{"formula": "SiO2(101) surface (α-cristobalite) bearing 4.9 OH/nm² as single silanols", "case": "reaction O-AlMe2* + N2O → O-AlMe(OMe)* + N2 (oxidant's insertion; following O-H* + AlMe3 → O-AlMe2* + CH4; the grafted Al is bonded to one O and one OH of the surface), surface supercell of 1.63 nm²", "xc": "transition-state theory on rev-vdW-DF2//r2SCAN+rVV10", "remark": "not checked against measurements", "log10 of the surface reaction rate constant in s⁻¹, starting from the adsorbed state, at 300 °C": 0.0, "log10 of the surface reaction rate constant in s⁻¹, starting from the adsorbed state, at 400 °C": 2.0}
{"formula": "first saddle point on the reaction path for In–As bond rupture by HCl in water-solvated InCl2(H2O)-AsH2 (cluster model for InAs)", "case": "3 further explicit waters, etchant at 1 mol/L, its parts already together, a path on which the metal first binds the new group; at this point: In-Cl forms", "xc": "ωB97M-V/SMD//B3LYP-D4", "Wiberg bond order (WBO) of the indium–arsenic bond to the leaving group": 0.96, "intrinsic atomic orbital (IAO) charge on the In center [e]": 0.95, "IAO-derived partial atomic charge on the As being displaced [e]": -0.10, "WBI of the forming In–Cl bond": 0.21}
{"formula": "InGaZnO4 (amorphous, low density, 4.75 g/cm³)", "case": "O atom (bonded to 3 In and 1 Zn; 3.09 Å from the defect) at an O vacancy holding two H (charge 0; as two H on metals; the missing O was bonded to 1 In, 1 Ga and 1 Zn; nearest metals Ga at 2.0 Å, Zn at 2.2 Å, In at 2.2 Å, Ga at 3.0 Å and Zn at 3.7 Å)", "xc": "r²SCAN", "remark": "such values missed their lab check; a learned potential made the glass", "¹⁷O quadrupole coupling C_Q (eQV_zz/h) [MHz]": 2.47, "EFG asymmetry parameter η": 0.45}
{"formula": "amorphous In-Ga-O with In:Ga = 2:1", "case": "In atom (bonded to 5 O; 3.72 Å from the defect) at interstitial H (charge +1; as a hydroxyl; nearest metals Ga at 2.5 Å, Ga at 2.6 Å, In at 2.7 Å, In at 2.8 Å and In at 2.9 Å)", "xc": "LAK on r2SCAN geometries", "remark": "such values missed their lab check, which had only other elements; a learned potential made the glass; the sign means little, as η is near 1", "¹¹⁵In nuclear quadrupole coupling constant (C_Q) [MHz]": -194}
{"formula": "Ru (ruthenium)", "sg": "P63/mmc, hexagonal", "case": "unsupported 0.64-nm-thick nanosheet with (0001) faces, made, thickness: 3 atomic layers, adsorbate: Cl (ordered, top side only), coverage: 7.9 atoms/nm²", "xc": "r²SCAN", "perpendicular offset Δz of Cl above the highest-lying atom of the film [angstrom]": 1.97, "shortest Cl–Ru adsorbate–substrate distance [angstrom]": 2.40, "shortest distance from adsorbed Cl to Cl [Å]": 2.71}
{"formula": "dissociation of adsorbed Si2H6 into adsorbed SiH3SiH2 and H on O-precovered Mo(110) (8.0 O atoms per nm²)", "case": "A = 1.12 nm²", "xc": "rev-vdW-DF2", "remark": "this method missed its lab check on clean surfaces' barriers; the layer rearranges into a higher form than its reference, and a lower one may exist; an adsorbate has partly split; an adsorbed state may be short-lived; it may split as it lands", "energy barrier for the surface reaction from the adsorbed initial state [eV]": 0.03}
{"formula": "hydrogen-terminated Si(001)-2×1 surface with SB steps in the rebonded configuration", "case": "reaction H* + H* → H2(g) (recombinative desorption) at the two atoms of the upper terrace's last dimer (Si-H and Si-H), surface supercell of 4.73 nm²", "xc": "transition-state theory on HSE06-D3(BJ)//r2SCAN+rVV10", "remark": "r2SCAN+rVV10 missed its lab check on barriers; a bare dimer is flat rather than buckled in some state", "log10 of the rate coefficient for crossing the barrier, in s⁻¹, at 400 °C": -5.4, "log10 of the rate coefficient for crossing the barrier, in s⁻¹, at 600 °C": -1.0, "log10 of the rate coefficient for crossing the barrier, in s⁻¹, at 800 °C": 1.7, "log10 of the rate coefficient for crossing the barrier, in s⁻¹, at 1000 °C": 3.6}
{"formula": "gas-phase dissociative ionization e⁻ + AlH2(iPr) → AlH(iPr) + H⁺ + 2 e⁻", "xc": "ωB97M-V//ωB97X-D3(BJ)", "remark": "not checked against measurements", "Eth (thermochemical, 0 K) [eV]": 17.08}
{"formula": "Co(PF3)4 adsorbed on Co/Si-terminated CoSi(100)", "xc": "rev-vdW-DF2", "remark": "some starts fell apart, so it may be short-lived", "q_ads (Bader) [e]": -0.75, "ΔWF on adsorption, 1.56 nm² per adsorbate [eV]": 0.79, "upper end of the adsorbate's harmonic vibrational spectrum [cm-1]": 863}
{"formula": "Sb on Sn's site in free-standing monolayer 1T-SnSe2", "xc": "r2SCAN+rVV10", "remark": "such values missed their lab check", "(+1/0) defect level above the top of the valence band [eV]": 0.39, "(+1/0) defect level below the bottom of the conduction band [eV]": 0.71, "vacuum-referenced (+1/0) charge transition level [eV]": -5.94, "(0/−1) defect level above the top of the valence band [eV]": 0.97, "(0/−1) defect level below the bottom of the conduction band [eV]": 0.13, "vacuum-referenced (0/-1) charge transition level [eV]": -5.37}
{"formula": "[Pb(NH3)3(H2O)2]²⁺(aq)", "case": "roughly square pyramidal, singlet", "xc": "ωB97M-V/SMD//B3LYP-D4 with no outer waters", "IAO partial charge of Pb [e]": 1.21, "average ammine ligand charge (IAO) [e]": 0.21, "average net charge per water ligand from IAO population analysis [e]": 0.08, "max q_IAO(H) [e]": 0.419}
{"formula": "process e⁻ + IrBr(CO) → IrBr⁻ + CO (DEA, gas phase)", "xc": "ωB97M-V//ωB97X-D3(BJ)", "remark": "not checked against measurements; a ground state's spin is unsure", "Eth (thermochemical, 0 K) [eV]": 0.50}
{"formula": "OH⁻ attack in aqueous solution that breaks the Si–Si bond of Si(OH)-Si at a (111)-type corner of a ten-atom silicon cage passivated with hydrogen", "case": "1 M etchant, +3 explicit H2O, direct reaction, no adduct formed", "xc": "ωB97M-V/C-PCM//B3LYP-D4", "remark": "this method missed its lab check", "G_rel of the reactant complex (RC) at 25 °C, with the infinitely separated reactants set to zero [kJ mol⁻¹]": -21.6, "free-energy barrier from the infinitely separated reactants to the first TS at 25 °C (Si–O bond formation, Si–Si bond rupture and H transfer) [kJ mol⁻¹]": 61.5, "intermediate free energy referenced to the free reactants (bond broken, entering group bonded to the centre, 25 °C) [kJ mol⁻¹]": -9.0, "Gibbs free energy of the second transition state (H transfer) relative to the separated reactants at 25 °C [kJ mol⁻¹]": 4.2, "Gibbs free energy of the product complex relative to the separated reactants at 25 °C [kJ mol⁻¹]": -83.5}
{"formula": "amorphous HfO2 with 6.7 OH groups/nm²", "case": "surface O atom (bonded to S of the adsorbate; accepting an H bond from O; 0.9 Å above the adsorbate-free surface's top heavy atom) beside reacted SOCl2 (split into ClO2S (with O from the slab, on Hf) and Cl (on Hf)), 0.84 nm⁻² coverage", "xc": "r2SCAN on r2SCAN+rVV10 geometries", "remark": "one small patch, and a learned potential made the glass; other products may be lower", "Bader charge on O in the ground state [e]": -1.29, "atoms-in-molecules (AIM) charge on O with the core vacancy present and its charge counted [e]": -0.76}
{"formula": "gas-phase electron-impact dissociative ionization RuBr + e⁻ → Ru⁺ + Br + 2e⁻", "xc": "B2GP-PLYP-D3(BJ)//ωB97X-D3(BJ)", "remark": "not checked against measurements; includes a large, rough spin-orbit shift; an atom's spin-orbit lowering may be too small", "Eth (thermochemical, 0 K) [eV]": 10.39}
{"formula": "hydroxylated MgO(111), with 13.1 bridging OH per nm², after adsorbing 2.2 HF per nm²", "case": "reaction HF(g) → HF(surface, split or whole), 0.92 nm² cell", "xc": "rev-vdW-DF2//r2SCAN+rVV10", "remark": "not checked against measurements; a rebuilt layer, which a real surface needn't reach", "mean reaction energy between zero coverage and this coverage [eV]": -1.46, "average ΔE of reaction over the coverage range from 1.1 per nm² to the present coverage [eV]": -1.44}
{"formula": "fifth transition state in the aqueous cleavage of the Si-N bond of Si(NHSiH3)(NH2)2-NH2 (a cluster model of silicon nitride) by H3PO4", "case": "3 further explicit waters, etchant at 1 mol/L, associative path; at this point: Si-N breaks", "xc": "B3LYP-D4/C-PCM", "distance between the central Si and the leaving N [angstrom]": 3.001, "imaginary frequency magnitude [cm-1]": 103}
{"formula": "AlF/Al3Ti(110) adlayer system with Al termination", "case": "A = 1.4 nm²", "xc": "rev-vdW-DF2", "remark": "lies above a mixture of thinner and denser layers in rev-vdW-DF2", "work function at a coverage of 4.3 per nm² [eV]": 5.20, "mean atoms-in-molecules (Bader) net charge per adsorbate at 4.3 per square nanometre [e]": -0.09}
{"formula": "process e⁻ + CF3CH2I → CF3⁻ + CH2I (DEA, gas phase)", "case": "parent molecule: 1,1,1-trifluoro-2-iodoethane", "xc": "ωB97M-V//ωB97X-D3(BJ)", "remark": "not checked against measurements", "Eth (thermochemical, 0 K) [eV]": 2.34}
{"formula": "adsorbate-free Rh(111)", "case": "Si atom (in SiH; bonded to H, and to 3 Rh of the surface; one of 2 alike) of reacted Si2H6 (split into H2Si2 (on Rh) and 4 × H (on Rh)), 1.01 nm⁻² coverage", "xc": "r2SCAN+rVV10", "remark": "other products may be lower", "bond length d(Si-H) [angstrom]": 1.49, "d_min(Si_ads–Rh_surf) [angstrom]": 2.25, "longest Si–Rh bond length to the surface [angstrom]": 2.31, "height relative to the topmost heavy atom of the surface before adsorption [angstrom]": 1.8}
{"formula": "reaction ScBr* → Sc* + Br* on Al/Sc-terminated Al3Sc(111) precovered with 12.1 N per nm²", "case": "A = 1.16 nm²", "xc": "r2SCAN+rVV10//rev-vdW-DF2", "remark": "the same calculation in rev-vdW-DF2 missed its lab check on clean surfaces' barriers; the layer has a lower arrangement that the search missed; the barrier may be too high, as the path starts above the reactants' lowest state; the saddle has no imaginary mode on a rigid slab; the surface itself rearranges; the layer rearranges into a higher form than its reference, and a lower one may exist; may include a further rebuilding of the surface", "transition-state destabilisation relative to the clean surface, both energies referenced to the gas (positive = less stable) [eV]": -2.92}
{"formula": "SiMe3(NHSiMe3) adsorbed on β-Si3N4(0001) with 6.0 NH2 and 6.0 NH per nm²", "case": "coverage 0.67 per nm², intact", "xc": "r2SCAN+rVV10", "adsorbate net charge from Bader analysis [e]": -0.02, "adsorbate-induced shift of the vacuum level [eV]": 0.20}
{"formula": "cleavage of the WCl5–F bond in gas-phase WFCl5", "xc": "B2GP-PLYP-D3(BJ)//ωB97X-D3(BJ)", "remark": "not checked against measurements", "0 K bond dissociation energy [eV]": 3.87}
{"formula": "complex formation in water (C2H4NO2⁻ + [Ru(H2O)6]³⁺ ⇌ [Ru(C2H4NO2)(H2O)4]²⁺ + 2 H2O)", "case": "ligand, in any protonation state: acetohydroxamate", "xc": "LC-ωPBE-D3(BJ)/SMD//B3LYP-D4 with no outer waters", "remark": "the same calculation in ωB97M-V/SMD missed its lab check; the method's mean absolute error on like measurements is 8.8 log units", "log10 of the complex formation constant at 25 °C": 33.1}